When MgIrIn₄ (Pmma) is calculated with DFT-r2SCAN, the maximum ρλ over the transport axes is 28.6 ×10⁻¹⁶ Ω m².